DFT results

## moissanite-6H (silicon carbide), initial symmetry P63mc, configuration 2
PBE results
density: 3.172 g/cm³
mean distance to the nearest neighbour: 1.895 Å
lattice constant a: 3.095 Å
lattice constant c: 15.19 Å
shortest distance from Si to another atom: 1.894 Å
measured: density 3.2 g/cm³ (α (6H)), a = 3.082, c = 15.12 Å (α, 298 K)

## strontium iodide (SrI2) in Fm-3m
PBE results
shear modulus (Hill average): 6.88 GPa
Young's modulus (Hill average): 18.68 GPa
elastic constant C11: 47.52 GPa
elastic constant C12: 8.88 GPa
elastic constant C44: 2.85 GPa

## ordered Ga0.25Al0.75P0.5Sb0.5 in P-4m2
r²SCAN+D3(BJ) results
lowest optical phonon at the zone centre (negative if imaginary): 40.02 cm⁻¹

## NaLaTi2O6 in P4/mmm
GW (G0W0@PBEsol) results
calculated smallest direct gap: 3.803 eV

## C3NTi4 in R-3m, +1.5% (0001) biaxial strain
AM05 results
density of states within about 0.2 eV of the Fermi level: 0.198 states/eV per atom
energy relative to the unstrained cell: 7.973 meV/atom
mean in-plane stress, positive in tension: 8.729 GPa

## AgLaO2 in R-3m
r²SCAN results
volume: 19.4 Å³/atom

## AuInN2Sr4 in Amm2, uniaxial strain ε = +1.2% along [100]
PBE results
energy relative to the unstrained cell: 0.753 meV/atom
uniaxial stress, positive in tension: 0.882 GPa

## 2H-zinc selenide, -1% (0001) biaxial strain
PBEsol results
energy relative to the unstrained cell: 2.213 meV/atom
mean in-plane stress, positive in tension: -1.363 GPa